formula  space group  case  functional  remark  effective mass of electrons [m_e]
C7H5NO5  P-1  +1.6% biaxial strain in the (100) plane  rVV10  doubtful  3.60